{"compound": "gas-phase dissociation nPrOH → C2H5 + CH2OH", "system": "parent molecule: 1-propanol", "method": "CCSD(T)//ωB97X-D3(BJ)", "remark": "not checked against measurements", "bond dissociation energy at 0 K [eV]": 3.63}